{"formula": "isolated Co adatom on Ta(110) under 1.5% biaxial tensile strain", "xc": "r2SCAN+rVV10", "remark": "functionals disagree on its spin", "distance to the nearest Ta atom (at its lowest site) [Å]": 2.45, "height above the clean surface's outermost atom (at its lowest site) [Å]": 1.66, "Bader charge (at its lowest site) [e]": -0.60, "magnitude of its Hirshfeld spin moment (at its lowest site) [μB]": 1.70}